First-principles data

formula; theory; length of the newly formed Zr–H bond in the first product [Å]; Mayer's bond order for the new zirconium-hydrogen bond in the first-listed product; net atomic charge of Zr in the first product by Hirshfeld partitioning [e]; new Si–F bond length in the second product [Å]; Mayer bond order (MBO) of the newly formed Si–F bond in the second product; Hirshfeld charge on Si in the second product [e]
ligand-exchange pathway from ZrH2F2 + SiH4 to ZrH3F + SiH3F in the gas phase; ωB97X-D3(BJ); 1.85; 0.96; 0.79; 1.61; 1.06; 0.43